* NaZnSb (Pnma), (101) surface: DFT (r2SCAN) surface energy per unit area 0.42 J m-2
* P2O5 (C2/c): DFT (r2SCAN) ρ_calc 3.25 g/cm³, energy relative to the most stable decomposition products 154 meV per atom, cohesive energy 4.96 eV/atom; vs experiment: P4O10 (H-form, R3c): density 2.3 g/cm³; P4O10 (phase not stated): cohesive energy 1612.8 kcal/mol (crystalline, atomization enthalpy at 298 K, thermochemical enthalpies)
* NiCuAl4 (P4/mmm), (211) surface, no spin: DFT (r2SCAN) surface energy per unit area 1.47 J m-2
* GeRuS (Pmn2_1, no. 31): hybrid DFT (HSE06) minimum direct CB1–CB2 splitting near the CBM (HSE06, up to 5 eV) 0.46 eV
* LiGaGe2Si5As2 (P3m1): Boltzmann equation in r2SCAN+rVV10 (remark: without scattering by electrons) maximum-to-minimum directional phonon thermal conductivity ratio at 300 K from vdW-corrected r²SCAN 9.6, minimum over directions of the lattice thermal conductivity (LTC) at 300 K using r²SCAN with a dispersion correction 2.18 W m-1 K-1, average κ_L at 300 K (BTE, r2SCAN) 14.60 W m-1 K-1
* ScHf2N3 (P-3m1), spin-orbit: if heavy: Ziman's formula (on r2SCAN's electron-phonon coupling, with PBEsol's spin-orbit correction) (1/ρ)(dρ/dT) of the phonon-limited resistivity at 300 K in r2SCAN with any SOC correction 0.436 % per K
* ruthenium aluminum silicide Ru4AlSi3 (Im-3m, no. 229): DFT (r2SCAN) ρ_calc 8.60 g/cm³, energy relative to the most stable decomposition products 12 meV per atom, cohesive energy 6.07 eV/atom, DOS at the Fermi level 0.16 per eV per atom
* Sc5Sb4Se (I4/m, no. 87), spin-orbit: if heavy: the bands' velocities (r2SCAN, with PBEsol's spin-orbit correction) ħω_p (r2SCAN, incl. any SOC correction) 3.14 eV
* copper tin sulfide Cu2SnS4 (R-3m, no. 166): DFT (r2SCAN) formation enthalpy -0.37 eV/atom
* NaGeS2 (R-3m): r2SCAN+rVV10, from the Fermi surface ⟨ħω_p⟩ 3.46 eV
* Sc3ON (Fddd, no. 70), spin-orbit: if heavy: DFT (r2SCAN) electrical resistivity of a square nanowire 8 nm wide at 300 K (r2SCAN, with any SOC correction) 47.0 μΩ·cm
* K3Sr2P (P-3m1): DFT (r2SCAN) V/N 56.7 Å³/atom
* PtSi2As2 (P2_1/c, no. 14): r2SCAN+rVV10 ρ_calc 7.30 g/cm³, energy relative to the most stable decomposition products 133 meV per atom, cohesive energy 4.63 eV/atom, DOS at the Fermi level 0.12 per eV per atom
* CsCuO (I4/mmm), temperature: 300: Boltzmann equation in r2SCAN+U mean phonon thermal conductivity κ_ph at 300 K calculated using r2SCAN with a Hubbard U correction 1.24 W m-1 K-1, lattice thermal conductivity along the least conductive direction at 300 K (BTE, r2SCAN+U) 1.20 W m-1 K-1, ratio of maximum to minimum directional lattice thermal conductivity at 300 K from the Boltzmann transport equation with r2SCAN+U 1.10, mean phonon Γ/ω at 300 K (r2SCAN+U BTE) 4.30 %, relative contribution of phonon coherences to the lattice thermal conductivity at 300 K (BTE, r2SCAN+U) 11.88 %
* ZnCo2O4 (Fd-3m): r2SCAN, quasi-harmonic to first order r²SCAN orientation-averaged coefficient of linear thermal expansion at 300 K 4.9 ppm/K, r²SCAN mean coefficient of linear thermal expansion (CLTE) between 300 and 1000 K 6.6 ppm/K, mode-averaged Grüneisen parameter at 300 K calculated with the r²SCAN functional 1.08, constant-volume thermal pressure coefficient at 300 K from the r2SCAN functional 3.29 MPa/K
* Sc6SeO12 (R-3): hybrid DFT (HSE06) theoretical smallest direct gap 4.82 eV, theoretical SOC-corrected band gap 4.82 eV, ρ_calc 4.34 g/cm³, energy relative to the most stable decomposition products 23 meV per atom
* Y4ZrIr2 intermetallic (C2/c, no. 15): DFT (r2SCAN) ρ_calc 7.76 g/cm³, energy relative to the most stable decomposition products 14 meV per atom, cohesive energy 5.89 eV/atom, DOS at the Fermi level 1.04 per eV per atom
* rhombohedral Sb (R-3m): r2SCAN+rVV10, with independent particles imaginary part of the film's refractive index at 193 nm 1.89, Re(ñ) of the film at 193 nm 0.77
* La2GeI2 (R-3m, no. 166), temperature: 900, bands: hse06, carriers: electrons, doping: 19: strained cells' stresses (r2SCAN+D4) longitudinal modulus used as AMSET input 37 GPa
* strontium lanthanum copper sulfide SrLaCuS3 (Pnma, no. 62): Boltzmann equation in r2SCAN fraction of the phonon thermal conductivity carried by interband tunneling at 300 K (r2SCAN BTE) 9.88 %, κ_L,max/κ_L,min at 300 K (r2SCAN, BTE) 1.39, lowest directional κ_L at 300 K (r2SCAN, phonon BTE) 2.01 W m-1 K-1, mean relative phonon linewidth at 300 K (BTE, r2SCAN) 2.81 %, mean phonon thermal conductivity at 300 K calculated with the r2SCAN functional 2.32 W m-1 K-1
* ruthenium silicide Ru2Si (Fm-3m, no. 225), (311) slab: DFT (r2SCAN) surface energy per unit area 2.13 J m-2
* strontium zirconium nitride SrZrN2 (R-3m, no. 166), temperature: 300, bands: hse06, carriers: electrons, doping: 19: strained cells' stresses (r2SCAN) longitudinal modulus used as AMSET input 318 GPa
* silver platinum oxide Ag2PtO3 (C2/m, no. 12), (130) slab: DFT (r2SCAN) (remark: may be polar) surface energy per unit area 0.83 J m-2
* Zr4Mo intermetallic (I4/m, no. 87): r2SCAN, from the optical spectrum free-carrier plasma energy 4.21 eV